compound & case & theory & remark & result \\
\hline
amorphous InZnO_x (In/Zn = 5/1) & O atom (bonded to 3 In; 2.54 Å from the defect) at an O vacancy holding two H (charge +2; as one H on metal and a hydroxyl; the missing O was bonded to 3 In; nearest metals In at 1.9 Å, In at 2.2 Å, In at 2.7 Å, In at 3.1 Å and In at 3.3 Å) & LAK on r2SCAN geometries & such values missed their lab check; a learned potential made the glass & ¹⁷O NMR quadrupolar coupling parameter C_Q 2.75 MHz \\
hydroxylated m-HfO$_2$(-111) with terminal and bridging OH coverages of 2.3 and 2.3 nm⁻² & surface Hf atom (bonded to 6 O, and to N of the adsorbate; 1.6 Å below the adsorbate-free surface's top heavy atom) beside the adsorbed product of the step O-Ta(NMe2)4* + H2O → O-Ta(NMe2)3(OH)* + HNMe2 (earlier: Ta(NMe2)5 binds at O-H and loses NMe2 as HNMe2), coverage 0.76 per nm² & r2SCAN+rVV10 & the product may have lower forms & shortest Hf–O bond length 2.01 angstrom; Hf-O bond length (max) 2.31 angstrom; d(Hf–N_ads) 2.33 angstrom \\
zircon (ZrSiO$_4$) & substitutional fluorine impurity at the oxygen site complexed with a substitutional nitrogen impurity at the oxygen site, charge -1, spin 1/2, about Cs symmetry, nucleus: O with 1 Si at 1.61 Å and 2 Zr at 2.15 to 2.18 Å, 2.15 Å from the atom with the most spin & r2SCAN on HSE06 geometries & this charge is never the stable one & Voronoi spin population of the atom 0.037 electrons \\
Si at the coincidence-site-lattice interface Ru(0001)/β-Si$_3$N$_4$(0001) & one solute atom per 1.58 nm², matched at 25:3 surface cells, rotated by 30°, Si3N4 strained by 2.6% and 2.6% & DFT (PBEsol) & the same calculation in r2SCAN missed its lab check; an idealized interface, with no sites tried inside the Si3N4; the fracture surfaces are metastable; includes a transfer of charge that parted faces wouldn't have & ΔW$_{sep}$ per solute atom (Rice-Wang), solute on the Si$_3$N$_4$ fracture surface, negative for embrittlement 1.39 eV \\